Computed values

We ran GGA-PBE on rock-salt zirconium carbide (+3% uniaxial deformation along [110], cell otherwise fixed) and found that its DOS near EF (about ±0.2 eV) is 0.154 states/eV per atom, its average Fermi velocity is 5.403 10⁵ m/s, its unscreened plasma energy averaged over polarisation directions is 3.184 eV, its (ρλ)_avg over directions is 31.13 10⁻¹⁶ Ω m², its strain energy is 15.13 meV per atom and its σ (uniaxial, tension positive) is 11.89 GPa.
We ran r2SCAN meta-GGA on In2AlAs3 (P-3m1) and found that its DOS near EF (about ±0.2 eV) is 0.457 states/eV per atom.
We ran GGA-PBEsol on TiCd (P4/nmm) and found that its DOS near EF (about ±0.2 eV) is 0.575 states/eV per atom, its unscreened plasma energy averaged over polarisation directions is 4.338 eV, its ωp (basal plane) is 4.546 eV, its Drude plasma energy ħω_p along the c axis is 3.888 eV, its (ρλ)_avg over directions is 14.32 10⁻¹⁶ Ω m² and its ab-plane ρ × λ is 12.55 10⁻¹⁶ Ω m².
When rutile-type rhodium dioxide is calculated with GGA-PBE, the DOS near EF (about ±0.2 eV) is 0.654 states/eV per atom.
When Cu3Au-type HfIr₃ is calculated with GGA-PBEsol, the DOS near EF (about ±0.2 eV) is 0.680 states/eV per atom, the average Fermi velocity is 5.067 10⁵ m/s, the unscreened plasma energy averaged over polarisation directions is 6.088 eV and the (ρλ)_avg over directions is 7.699 10⁻¹⁶ Ω m².
We ran GGA-PBE on δ-TiH2 (Fm-3m) and found that its DOS near EF (about ±0.2 eV) is 0.584 states/eV per atom and its average Fermi velocity is 1.896 10⁵ m/s.
We ran rSCAN on calcium digermanide (I4/mmm) and found that its DOS near EF (about ±0.2 eV) is 0.447 states/eV per atom and its average Fermi velocity is 5.933 10⁵ m/s.
We ran GGA-PBEsol on B1 scandium arsenide (at 8 gigapascals) and found that its DOS near EF (about ±0.2 eV) is 0.137 states/eV per atom, its unscreened plasma energy averaged over polarisation directions is 3.450 eV and its (ρλ)_avg over directions is 32.50 10⁻¹⁶ Ω m².
We ran r2SCAN meta-GGA on Nb₃TaN₄ (P6̄m2) and found that its DOS near EF (about ±0.2 eV) is 0.170 states/eV per atom, its polycrystalline shear modulus in the Voigt-Reuss-Hill approximation is 218.2 GPa, its Hill Young's modulus EH is 539.3 GPa, its elastic constant C11 is 634.0 GPa, its elastic constant C12 is 226.6 GPa and its elastic constant C13 is 166.1 GPa.
We ran SCAN on HfZrTiN3 (I4mm) and found that its DOS near EF (about ±0.2 eV) is 0.334 states/eV per atom.
We ran DFT-LDA on half-Heusler MgPdSb and found that its DOS near EF (about ±0.2 eV) is 0.398 states/eV per atom and its average Fermi velocity is 8.345 10⁵ m/s.
We ran GGA-PBEsol on Heusler TiRu₂Al (same cell size and shape as WRu₂Al) and found that its DOS near EF (about ±0.2 eV) is 0.898 states/eV per atom, its average Fermi velocity is 3.326 10⁵ m/s, its unscreened plasma energy averaged over polarisation directions is 4.785 eV and its (ρλ)_avg over directions is 8.293 10⁻¹⁶ Ω m².
When InGaNAs (P3m1) is calculated with DFT-LDA, the DOS near EF (about ±0.2 eV) is 0.341 states/eV per atom.
When CSi₂ (I4̄m2) is calculated with AM05, the DOS near EF (about ±0.2 eV) is 0.227 states/eV per atom.
When AlB2-type scandium diboride is calculated with r2SCAN meta-GGA, the DOS near EF (about ±0.2 eV) is 0.281 states/eV per atom, the average Fermi velocity is 6.309 10⁵ m/s, the unscreened plasma energy averaged over polarisation directions is 5.589 eV, the ωp (basal plane) is 5.711 eV, the Drude plasma energy ħω_p along the c axis is 5.336 eV and the (ρλ)_avg over directions is 10.53 10⁻¹⁶ Ω m².
We ran GGA-PBEsol on fcc silver (at 6 gigapascals) (remark: doubtful) and found that its DOS near EF (about ±0.2 eV) is 0.256 states/eV per atom.